Simulation summary

Ir5NiGe3Si3 [Imm2] by PBEsol => density of states within about 0.4 eV of the Fermi level 0.378 states/eV per atom
Ba2AlTaO6 [P4/mmm, No. 123], -1% biaxial strain parallel to (001) by PBEsol => energy relative to the unstrained cell 3.027 meV/atom, mean in-plane stress, positive in tension -3.651 GPa